Computed values

Compound & Space group & System & Method & Remark & Result \\
\hline
Pd diffusion along the Cu(111)/β-Si$_{3}$N$_{4}$(0001) coincidence interface & - & 9:1 lattice match, 0° rotation, strains of -0.3% and -0.3% in Si$_{3}$N$_{4}$ & RPBE & the same calculation in r2SCAN missed its lab check; an idealized interface; may depend on the cell's width & change in diffusion activation energy from bulk to boundary (direction of lowest activation energy) -0.18 eV; ΔQ + E$_{seg}$ for the direction of lowest activation energy, with ΔQ = Q$_{gb}$ − Q$_{bulk}$ -0.29 eV \\
zinc-blende ZnSe & - & Gd at the Zn position (Gd$_\text{Zn}$) & DD-RSH-CAM & - & shortest Gd–Se separation, defect charge +1 2.68 Å; distance of the Gd atom from the lattice site, charge +1 0.13 Å \\
2H-WS$_{2}$ & - & C at the S position (C$_\text{S}$), 2H polytype, at the measured lattice, charge -2, C3v symmetry, local vibrational mode: the highest of 3, 2-fold degenerate & DFT-r2SCAN & - & proportion of the vibrational mode's kinetic energy localised on the carbon of the defect 0.96 \\
substitutional W on the Te site in freestanding 2H-MoTe$_{2}$ monolayer & - & - & rev-vdW-DF2 & a lower bound, as the guest's own compounds aren't counted; not checked against measurements & E$_{f}$ (q = 0, Mo-rich, μ_W = μ(bcc W)) 4.28 eV; E$_{f}$ (q = 0, Te-rich, μ_W = μ(bcc W)) 4.55 eV \\
InGaZnO4 & P2/m & Mg on Zn's site next to a vacancy of Zn, with its cations ordered, net spin 1 μB at charge -1 and 0 μB at charge -2 & DFT-r2SCAN & one charge is never the lowest (negative U); from an extrapolated curve; such barriers missed their lab check, and real ones can be far lower & Marcus barrier for electron capture in charge state -1 0.63 eV; classical barrier for hole capture at charge state -2 (configuration-coordinate diagram) 0.00 eV; Marcus barrier height for hole trapping at the defect with charge -2 0.00 eV \\
amorphous SiBCN with 8% H (modelled as Si28B24N54C8H10) & - & reaction B-C + HBr → B-Br + H-C of one molecule with one B-C bond, at one 1.57 Å bond picked as typical, with the attacked B bonded to 2 N and 1 C, and the leaving C to 2 B and 2 Si at angles of 108°, 113° and 114° to the bond, with the molecule beside it, before it reacts & r2SCAN+rVV10 & the glass is a bond-switching model & Bader effective charge of the B being attacked 2.07 e; leaving C Bader charge -2.71 e; Bader charge on the Br atom of the molecule -0.12 e; q$_{Bader}$(transferred H) 0.15 e \\
Ta2AlC & P63/mmc & B trapped at a vacancy of C & r2SCAN+rVV10 on rescaled r2SCAN geometries & not checked against measurements; the lowest interstitial has a host atom off its site, which may take a high barrier to reach; in the undisturbed crystal it would dissolve less, bind to vacancies more strongly and perhaps move faster & log10 of the vacancy concentration per host atom required to trap 50% of the B at 100 °C -40.9; log10 of the vacancy concentration per host atom required to trap 50% of the B at 400 °C -22.6; log10 of the vacancy concentration per host atom required to trap 50% of the B at 800 °C -14.1 \\
bare GaN(10-10) & - & Al atom (in AlCl2; bonded to 2 Cl, and to 2 N and Ga of the surface) of reacted AlCl3 (split into AlCl2 (on Ga and N) and Cl (on Ga)), coverage 1.01 per nm² & r2SCAN ΔSCF on r2SCAN+rVV10 geometries & not checked against measurements; other products may be lower & Al 2p3/2 core-level shift with respect to Al bound to 3 Cl atoms in gaseous AlCl$_{3}$ -2.87 eV; initial-state term of ΔE$_{B}$(Al 2p3/2) relative to Al attached to 3 Cl in AlCl$_{3}$ gas -1.06 eV; final-state component ΔE$_{final}$ of the Al 2p3/2 shift from Al bonded to 3 Cl in AlCl$_{3}$ gas -1.81 eV \\
monoclinic HfO$_{2}$ & P2$_{1}$/c & Nb at the Hf position (Nb$_\text{Hf}$), charge 0, spin 1/2, about C1 symmetry, nucleus: Hf with 7 O at 2.05 to 2.25 Å, 3.45 Å from the atom with the most spin & DFT-HSE06 & hardly checked against measurements for such a metal; the isotropic part lacks core polarization & isotropic hyperfine coupling constant of ¹⁷⁷Hf 5.47 MHz; ¹⁷⁷Hf anisotropic hyperfine parameter b (A∥ = a + 2b) -0.15 MHz \\
Ni$_{3}$Si & Pm$\bar{3}$m & Mn at the Si position (Mn$_\text{Si}$), chemical-potential range limited by precipitation of the pure elements or by vacancies forming spontaneously, without other compounds as competing phases & RPBE on r2SCAN geometries & not checked against measurements & dissolution energy of Mn from bulk Mn (Ni-rich) -0.10 eV; dissolution energy of Mn from bulk Mn (Si-rich) 1.60 eV \\
Ir(C$_{2}$H$_{4}$)$_{2}$(acac)* on Ir(100) & - & acac: acetylacetonate & RPBE//rev-vdW-DF2 & the same calculation in rev-vdW-DF2 missed its lab check & E$_{ad}$ (negative = bound) -0.67 eV; formation energy relative to Ir(s), CH$_{4}$(g), H$_{2}$O(g) and H$_{2}$(g) 11.00 eV \\
layered hexagonal ZnO, held flat, with Zr substituted on 2.08% of cation sites and 2.08% of cation sites left vacant for charge compensation & - & fully relaxed Zn$_{46}$ZrO$_{48}$ supercell, one special quasi-random structure & r2SCAN+rVV10 & not checked against measurements & relative energy (wurtzite phase = 0) 82.5 meV per formula unit \\
surface-hydroxylated (0001) α-Al$_{2}$O$_{3}$ (areal density of bridging OH = 15.3 nm⁻²) & - & Cl atom (bonded to 2 Al; accepting an H bond from O) of intact adsorbed Al2Cl6, adsorbate coverage of 0.73 per nm² & HSE06 ΔSCF on r2SCAN+rVV10 geometries & not checked against measurements; partly dissociated, with a bond stretched by over 18% & Cl 2p3/2 core-level shift with respect to Cl bound to 2 Al atoms in gaseous Al$_{2}$Cl$_{6}$ -4.40 eV \\
the gas-phase reaction MoO2(acac)2 + SiH3NHSiH3 → MoO(N(SiH3)2)(acac)2(OH) & - & second reactant: a molecular model of an imide bridge; surface modeled: silicon nitride; acac: acetylacetonate & r2SCAN-D4//ωB97X-D3(BJ) & not checked against measurements; part of the path wasn't followed, so the barrier may be higher & ΔH‡(298 K) relative to separated reactants on the singlet surface 96.4 kJ/mol \\
layer of (100)-oriented o-Hf$_{0.5}$Zr$_{0.5}$O$_{2}$ with an amorphous Al$_{2}$O$_{3}$ underlayer & - & O atom (bonded to 1 Al at 1.77 Å, 1 Hf at 2.10 Å and 1 Zr at 2.10 Å; 4.8 Å from the defect's centre; 0.1 Å into the orthorhombic Hf0.5Zr0.5O2 from the interface) at interstitial O (charge -2; 3.4 Å into the amorphous Al2O3 from the interface) in a stack & HSE06 ΔSCF & atoms' shifts narrowly missed their lab check; one small model of the interface; the alloy is an ordered stand-in; includes a wider rearrangement of the stack; a lower structure may be missing & O 1s core-level binding energy shift, referenced to the mean line inside orthorhombic Hf$_{0.5}$Zr$_{0.5}$O$_{2}$ without the defect -0.35 eV \\
amorphous indium gallium zinc oxide with an atomic ratio of In:Ga:Zn = 1:4:1 & - & Ga atom (with a share of the trapped electrons; neighbours O at 1.83, 1.88 and 1.94 Å; nearest metal Zn at 2.40 Å; 1.74 Å from the defect) at an O vacancy (charge 0; the missing O was bonded to 1 Ga and 2 Zn; nearest metals Zn at 1.5 Å, Ga at 1.7 Å, Zn at 1.9 Å, Ga at 3.2 Å and In at 3.6 Å) & HSE06 on r2SCAN geometries & such values missed their lab check; a learned potential made the glass; includes a lasting rearrangement of the glass & ⁷¹Ga quadrupole coupling constant (C_Q) -20.3 MHz; electric-field-gradient (EFG) asymmetry η 0.88 \\
outward diffusion of S at the Sc-terminated ScSi(010) surface & - & axes c < a < b, 1.7 S atoms/nm², from its most stable site 2.15 to 4.3 Å deep to that up to 2.15 Å deep & BEEF-vdW on rescaled rev-vdW-DF2 geometries & not checked against measurements; metastable, as a structure with a displaced host atom lies over 1 eV lower; a whole plane shifted sideways, so it may depend on the slab's size; a lower route may have been missed; the saddle leads to a state with a displaced host atom; not the effective barrier, as the route passes a lower minimum that would trap the atom & energy of the saddle point relative to the starting site, without zero-point energy 1.21 eV \\
CaF2 & Fm-3m & vacancy of F, net spin 1 μB at charge 0 and 0 μB at charge -1 & DFT-HSE06 & such values missed their lab check & full width at half maximum of the emission band at 0 K for hole capture at charge -1 0.58 eV \\
MoN & Pnma & interstitial C atom (C$_\text{i}$), another low-energy site, C takes the site of one N and kicks it out, C with 6 Mo neighbors and 0.07 Å from the nearest ideal N site, host N off-lattice & DFT-r2SCAN & rough, from a coarse k-mesh & relaxation volume 11.0 Å^3 \\
the aqueous cleavage of the Si-C bond of Si(OH)3-CH3 (a cluster model of a low-k organosilicate) by OH⁻ & - & 1 further explicit water, etchant at 1 mol/L, associative path & PBE0-D3(BJ)/SMD//B3LYP-D4 & this method missed its lab check; B3LYP-D4 and ωB97M-V disagree, so the saddle may be misplaced; with so few waters the barrier may be far off & activation free energy at 25 °C (largest rise from the reactants or any earlier minimum) 117.5 kJ/mol; log10 of the reaction rate per bond in 1/s from the Eyring equation at 25 °C with 1 M etchant -7.8 \\
amorphous indium gallium zinc oxide with an atomic ratio of In:Ga:Zn = 3:2:1 & - & Ga atom (bonded to 5 O at 1.85 to 2.08 Å), quenched, defect-free, sample ID 4 & r2SCAN with semicore states & such values missed their lab check; a learned potential made the glass & ⁷¹Ga quadrupole coupling constant (C_Q) -29.6 MHz \\
reaction HF + Al(OH)$_{2}$(AsH$_{2}$)(H$_{2}$O) → AsH$_{3}$ + AlF(OH)$_{2}$(H$_{2}$O) in aqueous solution & - & undissociated solutes at 1 mol L⁻¹ in pure water, no explicit solvent molecules & ωB97M-V/C-PCM//B3LYP-D4 & checked against only a few measurements & reaction free energy at 25 °C -138.8 kJ/mol \\
Cl/Au(100) with 0.7 Cl atoms nm⁻² adsorbed on the originally clean surface & - & reaction 1/2 Cl2(g) → Cl(surface), surface area of 1.34 nm² per cell & RPBE//r2SCAN+rVV10 & r2SCAN+rVV10 missed its lab check & mean ΔE$_{rxn}$ from zero up to this coverage -0.89 eV \\
C & Fd-3m & Be on C's site next to Mg on C's site, charge 0, spin 1, about C3v symmetry, nucleus: C with 3 C at 1.49 to 1.51 Å and 1 Mg at 2.00 Å, with the most spin, mean of 3 alike & PBEsol on HSE06 geometries & - & isotropic HFCC for ¹³C 39.8 MHz; dipolar ¹³C hyperfine coupling constant T (A∥ = a$_{iso}$ + 2T) 22.0 MHz; net spin within the atom's Voronoi cell 0.381 electrons \\
Pd_5/TaC(100) (clean surface) & - & adsorption only, no surface reaction & r2SCAN+rVV10 & this method missed its lab check & total energy difference, heaped or upright configuration minus flat-lying configuration -0.06 eV \\
N vacancy with added O near the SiO$_{2}$/Si$_{3}$N$_{4}$ interface & - & z = 1.8 Å into amorphous Si$_{3}$N$_{4}$, with z = 0 at interface 1 & DFT-r2SCAN & one site in one model; a metastable level in HSE06; the same calculation in HSE06 missed its lab check & (+1/0) charge transition level above the a-Si$_{3}$N$_{4}$ VBM 1.83 eV; (0/-1) charge transition level above the a-Si$_{3}$N$_{4}$ VBM 1.80 eV \\
ZB InP & - & P–P defect pair (P$_\text{In}$–P$_\text{In}$), charge +2, atom: P with 4 P at 2.22 to 2.67 Å, part of the defect & r2SCAN ΔSCF & such values missed their lab check, which had only other elements; one k-point can split like atoms by about 0.3 eV & E$_{B}$(P 2p) − E$_{B}$(P 2p, perfect crystal) 2.37 eV; initial-state P 2p binding-energy shift with respect to the pristine crystal 2.21 eV; final-state contribution to the P 2p core-level shift relative to the perfect crystal 0.16 eV \\
Si(100)-(2×1) with one NH$_{2}$ and one H coadsorbed on each dimer in a non-alternating arrangement along the row & - & F atom (in C4F6; bonded to C; one of 6 alike) of reacted hexafluorobutadiene (turned into C4H4F6N2 (with H4N2 from the slab, on Si)), adsorbate coverage of 0.85 per nm² & r2SCAN on r2SCAN+rVV10 geometries & other products may be lower & ground-state Bader charge of F -0.66 e; q$_{Bader}$(F) with the core hole (hole charge included) 0.05 e; core-hole-induced increase in the adsorbate's Bader electron count (overestimates CT) 0.40; initial-state ΔBE(F 1s) range across like atoms (max − min) 0.67 eV \\
Mo & Im$\bar{3}$m & ordered substitutional alloy with Mn occupying 1/16 of the Mo sites, neutral Mo$_{15}$Mn supercell, space group Pm-3m & DFT-r2SCAN & good to about 1 Å³ & ΔV per Mn atom vs. the undoped host -1.8 Å^3 \\
gas-phase dissociative ionization e⁻ + MnCp(CO)(N2) → MnCp(CO) + N2⁺ + 2 e⁻ & - & - & r2SCAN-D4//ωB97X-D3(BJ) & not checked against measurements; a ground state's spin is unsure & thermodynamic energy threshold E$_{thr}$ at 0 K 16.33 eV \\
HfO$_{2}$ (polar orthorhombic Pca2₁) doped with Gd on 6.25% of the cation sublattice and charge-balanced by vacancies on 1.56% of O sites & - & in-plane lattice fixed to the polar phase's (001) plane at +1% biaxial strain, most stable orientation of this phase, one Hf$_{30}$Gd$_{2}$O$_{63}$ special quasirandom structure & r2SCAN+rVV10 & not checked against measurements; 4f levels left out & calculated band gap (counting any defect levels) 3.8 eV \\
Ru & P6$_{3}$/mmc & interstitial-substitutional C-S pair (S on the Ru site), supercell of 96 sites, d$_{pair}$ = 3.68 Å, no host neighbors in common, CN(C–Ru) = 6 & RPBE on rescaled r2SCAN geometries & not checked against measurements; the interaction reaches far, so further shells and periodic images may matter & binding energy (positive for attraction) 0.216 eV \\